1. C in place of Si at the interface of CoSi2(111) on Si(111), type B, 1.95×10¹⁴ per cm²: HSE (remark: another sort of site lies lower; a nearly equal site gives another shift; the contact is strongly strained; a lone dopant may differ; an idealized interface; the same calculation in r2SCAN failed its lab check) interface segregation energy E$_{seg}$ with respect to bulk Si 0.03 eV, interface segregation energy with respect to a bulk-like site in CoSi$_{2}$ -1.61 eV, partitioning energy (bulk CoSi$_{2}$ minus bulk Si) 1.65 eV
2. substitutional Sc on the Ni site at the NiGe(101)/Ge(111) interface, 1.79×10¹⁴ per cm²: HSE (remark: another sort of site lies lower; a nearly equal site gives another shift; a lone dopant may differ; an idealized interface; the same calculation in r2SCAN failed its lab check) interface segregation energy with respect to a bulk-like site in NiGe -1.45 eV
3. Si(001)/SiO$_{2}$ interface with interstitial Li, abrupt model, 1.69×10¹⁴ per cm²: r²SCAN (remark: a lone dopant may differ; an idealized interface; this method failed its lab check) interface segregation energy E$_{seg}$ with respect to bulk Si -0.90 eV
4. GaAs on Ge(001) with Sn incorporated on Ge sites at the interface, 1.55×10¹⁴ per cm²: r²SCAN interface segregation energy E$_{seg}$ with respect to bulk Ge -0.20 eV, band line-up shift (GaAs minus Ge) -0.01 eV
5. Si$_{0.5}$Ge$_{0.5}$/Si(111) heterostructure with an interfacial Ge or Si atom replaced by P, 1.95×10¹⁴ per cm²: r²SCAN (remark: the alloy is an ordered stand-in) interface segregation energy E$_{seg}$ with respect to bulk Si 0.00 eV, interface segregation energy with respect to a bulk-like site in Si$_{0.5}$Ge$_{0.5}$ -0.12 eV, partitioning energy (bulk Si$_{0.5}$Ge$_{0.5}$ minus bulk Si) 0.12 eV
6. As in place of Si at the interface of SiO2 on Si(111), abrupt model, 0.65×10¹⁴ per cm²: r²SCAN (remark: an idealized interface; this method failed its lab check) interface segregation energy E$_{seg}$ with respect to bulk Si -0.22 eV
7. Si(001)/ZrSi$_{2}$(010) heterointerface with In atoms occupying Si sites, 1.69×10¹⁴ per cm²: r²SCAN (remark: the contact is strongly strained; an idealized interface; this method failed its lab check) interface segregation energy E$_{seg}$ with respect to bulk Si -0.83 eV, interface segregation energy with respect to a bulk-like site in ZrSi$_{2}$ 0.42 eV, partitioning energy (bulk ZrSi$_{2}$ minus bulk Si) -1.25 eV
8. Si$_{0.5}$Ge$_{0.5}$/Si(110) interface containing F interstitials, 0.6×10¹⁴ per cm²: r²SCAN (remark: the alloy is an ordered stand-in) interface segregation energy E$_{seg}$ with respect to bulk Si -0.11 eV, interface segregation energy with respect to a bulk-like site in Si$_{0.5}$Ge$_{0.5}$ 0.03 eV
9. Co in place of Ni at the interface of NiSi2(001) on Si(001), 1.69×10¹⁴ per cm²: r²SCAN (remark: an idealized interface; this method failed its lab check) interface segregation energy with respect to a bulk-like site in NiSi$_{2}$ 0.17 eV, ΔSBH for electrons (doped − undoped) 0.02 eV
10. O as an interstitial at the interface of CoSi2(001) on Si(001), sevenfold, 1.69×10¹⁴ per cm²: r²SCAN (remark: another sort of site lies lower; the contact is strongly strained; a lone dopant may differ; an idealized interface; this method failed its lab check) interface segregation energy E$_{seg}$ with respect to bulk Si -0.37 eV, interface segregation energy with respect to a bulk-like site in CoSi$_{2}$ -1.66 eV, partitioning energy (bulk CoSi$_{2}$ minus bulk Si) 1.28 eV
11. substitutional Pt on the Mo site at the MoSi$_{2}$(110)/Si(111) interface, 1.95×10¹⁴ per cm²: HSE (remark: another sort of site lies lower; a nearly equal site gives another shift; the contact is strongly strained; this method puts another site lower; a lone dopant may differ; an idealized interface; the same calculation in r2SCAN failed its lab check) interface segregation energy with respect to a bulk-like site in MoSi$_{2}$ -1.81 eV
12. Si in place of Ga at the interface of Pt(001) on GaN(0001), 1.42×10¹⁴ per cm²: HSE (remark: a nearly equal site gives another shift; the reference site may not be converged; a lone dopant may differ; an idealized interface; the same calculation in r2SCAN failed its lab check on Si and Ge) interface segregation energy with respect to a bulk-like site in GaN -1.47 eV
13. Bi in place of Si at the interface of WSi2(110) on Si(111), 0.49×10¹⁴ per cm²: r²SCAN (remark: the contact is strongly strained; an idealized interface; this method failed its lab check) interface segregation energy E$_{seg}$ with respect to bulk Si -0.73 eV, interface segregation energy with respect to a bulk-like site in WSi$_{2}$ -4.21 eV
14. substitutional B at the SiO$_{2}$/Si(001) interface, Si site, abrupt interface model, 1.69×10¹⁴ per cm²: r²SCAN (remark: an idealized interface; this method failed its lab check) interface segregation energy E$_{seg}$ with respect to bulk Si -0.29 eV
15. P_Si substitutional impurity at the NiSi(001)∥Si(001) interface, 1.12×10¹⁴ per cm²: HSE (remark: the contact is strongly strained; the reference site may not be converged; an idealized interface; the same calculation in r2SCAN failed its lab check) interface segregation energy E$_{seg}$ with respect to bulk Si -0.98 eV, interface segregation energy with respect to a bulk-like site in NiSi -0.96 eV, partitioning energy (bulk NiSi minus bulk Si) -0.01 eV
16. aluminum impurity on the Si site at the 4H-SiC(0001)/Ti$_{3}$SiC$_{2}$(0001) interface, 3.05×10¹⁴ per cm²: r²SCAN (remark: the reference site may not be converged; a lone dopant may differ; an idealized interface; this method failed its lab check on Si and Ge) interface segregation energy relative to bulk 4H-SiC -0.93 eV, interface segregation energy with respect to a bulk-like site in Ti$_{3}$SiC$_{2}$ 0.12 eV, ΔE$_{part}$ (4H-SiC → Ti$_{3}$SiC$_{2}$) -1.05 eV
17. GeO$_{2}$ on Ge(111) with Sb incorporated on Ge sites at the interface, 1.79×10¹⁴ per cm²: r²SCAN (remark: another sort of site lies lower; an idealized interface; this method failed its lab check) interface segregation energy E$_{seg}$ with respect to bulk Ge -0.10 eV
18. interstitial fluorine atom at the interface of Al$_{0.25}$Ga$_{0.75}$N grown on (0001)-oriented GaN, 2.85×10¹⁴ per cm²: HSE interface segregation energy with respect to a bulk-like site in GaN -0.16 eV, interface segregation energy with respect to a bulk-like site in Al$_{0.25}$Ga$_{0.75}$N -0.06 eV, dopant energy in bulk Al$_{0.25}$Ga$_{0.75}$N relative to bulk GaN -0.10 eV
19. Si(111)/IrSi(001) heterointerface with As atoms occupying Si sites, 1.3×10¹⁴ per cm²: HSE (remark: the contact is strongly strained; an idealized interface; the same calculation in r2SCAN failed its lab check) interface segregation energy E$_{seg}$ with respect to bulk Si -0.84 eV, interface segregation energy with respect to a bulk-like site in IrSi -0.89 eV, partitioning energy (bulk IrSi minus bulk Si) 0.05 eV
20. Si$_{0.75}$Ge$_{0.25}$/Si(001) interface containing Li interstitials, 0.84×10¹⁴ per cm²: r²SCAN (remark: the alloy is an ordered stand-in) interface segregation energy E$_{seg}$ with respect to bulk Si -0.08 eV, interface segregation energy with respect to a bulk-like site in Si$_{0.75}$Ge$_{0.25}$ 0.02 eV
21. substitutional Te at the SiO$_{2}$/Si(111) interface, Si site, abrupt interface model, 0.49×10¹⁴ per cm²: r²SCAN (remark: another sort of site lies lower; an idealized interface; this method failed its lab check) interface segregation energy E$_{seg}$ with respect to bulk Si -0.07 eV, upward shift of the SiO$_{2}$ band edges relative to silicon caused by the dopant -0.50 eV
22. Sb in place of Si at the interface of NiSi(010) on Si(001), 1.69×10¹⁴ per cm²: r²SCAN (remark: the reference site may not be converged; an idealized interface; this method failed its lab check) interface segregation energy E$_{seg}$ with respect to bulk Si -0.78 eV, interface segregation energy with respect to a bulk-like site in NiSi -1.12 eV, partitioning energy (bulk NiSi minus bulk Si) 0.34 eV
23. O_N at the Al$_{0.25}$Ga$_{0.75}$N/GaN(0001) interface, 2.85×10¹⁴ per cm²: r²SCAN interface segregation energy with respect to a bulk-like site in GaN 0.03 eV, interface segregation energy with respect to a bulk-like site in Al$_{0.25}$Ga$_{0.75}$N 0.01 eV, dopant energy in bulk Al$_{0.25}$Ga$_{0.75}$N relative to bulk GaN 0.01 eV
24. O in place of P at the interface of TiN(001) on InP(001), 1.43×10¹⁴ per cm²: HSE (remark: a nearly equal site gives another shift; the reference site may not be converged; this method puts another site lower; a lone dopant may differ; an idealized interface; the same calculation in r2SCAN failed its lab check on Si and Ge) interface segregation energy with respect to a bulk-like site in InP -1.60 eV